At the HSE06+D3(BJ) level, ordered InSbTe₀.₅S₂.₅ [Cm, monoclinic] shows an average volume per atom of 24.0 Å^3/atom.

At the r2SCAN+SOC level, NaNbRhIn [F-43m, cubic] shows an average volume per atom of 17.0 Å^3/atom.

At the PET-OMat-S (machine-learned potential) level, Mg₃Ru [I4/mmm, tetragonal] shows an average volume per atom of 17.5 Å^3/atom.

According to SevenNet-0 (machine-learned potential), BaAs₃ [P2₁/c, monoclinic] has an average volume per atom of 28.4 Å^3/atom.

At the r²SCAN level, La₃FeC₃ [Cmcm, orthorhombic] (remark: doubtful) shows an average volume per atom of 18.6 Å^3/atom.

According to MACE-MPA-0 (machine-learned potential), ordered In₀.₅Ga₀.₅LuO₃ [C2/m, monoclinic] has an average volume per atom of 11.5 Å^3/atom.

According to HSE06, Li₃Al₂GaS₆ [Cm, monoclinic] has an average volume per atom of 17.3 Å^3/atom.

According to rev-vdW-DF2, Ga4TeSeS2 [Cm] has an average volume per atom of 24.7 Å^3/atom.

According to SevenNet-l3i5 (machine-learned potential), Hf₃RhCo₂ [P4/mmm, tetragonal] has an average volume per atom of 16.4 Å^3/atom.

At the PET-OMat-S (machine-learned potential) level, Ti₃Fe₂Cu [P4/mmm, tetragonal] shows an average volume per atom of 13.4 Å^3/atom.

According to PBEsol, Hf₅TiSi₆ [C2, monoclinic] has an average volume per atom of 16.3 Å^3/atom.

At the r²SCAN level, Mn6Fe6Co2Ni [Cm] shows an average volume per atom of 10.2 Å^3/atom.

At the PBEsol level, Zr₂GaC [R3m, rhombohedral] shows an average volume per atom of 16.6 Å^3/atom.

At the r2SCAN+D3(BJ) level, ZrSnPtSe₃Te₃ [Cm, monoclinic] shows an average volume per atom of 26.8 Å^3/atom.

At the PBEsol level, Ta₅W₄Pd [P4/mmm, tetragonal] shows an average volume per atom of 16.5 Å^3/atom.

At the r²SCAN level, Ti₄Ag₃Au₃ [Cmmm, orthorhombic] shows an average volume per atom of 17.1 Å^3/atom.

At the PBEsol level, YFeF₆ [C2/m, monoclinic] shows an average volume per atom of 14.1 Å^3/atom.

According to r²SCAN, ordered CuAlS₁.₅Te₀.₅ [C2, monoclinic] has an average volume per atom of 20.3 Å^3/atom.

At the Stillinger-Weber (force field) level, CdZn3Se2Te2 [R3m] shows an average volume per atom of 26.7 Å^3/atom.

At the rev-vdW-DF2 level, Ge₂ZrSnS₂Se₆ [P1, triclinic] shows an average volume per atom of 24.4 Å^3/atom.

At the PBEsol level, PbBiSbO₆ [P312, trigonal] shows an average volume per atom of 15.3 Å^3/atom.

According to PBEsol, ordered In₀.₄Ga₀.₂Al₀.₄As [C2, monoclinic] has an average volume per atom of 24.8 Å^3/atom.

According to PET-OMAD-S (machine-learned potential), Li2MgIn [Fm-3m] has an average volume per atom of 18.3 Å^3/atom.

According to PBEsol, K₂NaIrBr₆ [C2/m, monoclinic] has an average volume per atom of 32.0 Å^3/atom.

According to Stillinger-Weber (force field), ordered CdS₀.₂Te₀.₈ [I-4m2, tetragonal] has an average volume per atom of 32.0 Å^3/atom.

At the PBEsol level, Fe₂Si [P-62m, hexagonal] shows an average volume per atom of 11.1 Å^3/atom.

According to PET-OMAD-S (machine-learned potential), NaLiPbGeCl6 [R3] has an average volume per atom of 25.6 Å^3/atom.

According to AM05, ordered PbSi₀.₅Ge₀.₅O₃ [Fm-3m, cubic] has an average volume per atom of 10.7 Å^3/atom.

At the r²SCAN level, ZrTaPtGe2 [Cm] shows an average volume per atom of 17.2 Å^3/atom.

At the PET-OMat-S (machine-learned potential) level, ordered Cu₂HgSiS₂Te₀.₅Se₁.₅ [P1, triclinic] shows an average volume per atom of 22.0 Å^3/atom.

At the r²SCAN level, ordered Zr₀.₂₅Ti₀.₇₅PtPd₂ [I4/mmm, tetragonal] shows an average volume per atom of 15.2 Å^3/atom.

At the SOGGA level, ordered LiBiSe₀.₅S₀.₅ [Pm, monoclinic] shows an average volume per atom of 24.2 Å^3/atom.